[PBEsol ΔSCF on r²SCAN+rVV10 geometries] bare Cu(111), surface Cu atom (bonded to 9 Cu, and to O of the adsorbate; 0.1 Å above the adsorbate-free surface's top heavy atom) beside intact adsorbed acetic acid, coverage 1.14 per nm²: copper 2p3/2 electron binding energy below the Fermi level after calibration against a single experimental peak = 932.46 eV, Cu 2p3/2 BE shift from the substrate signal = -0.35 eV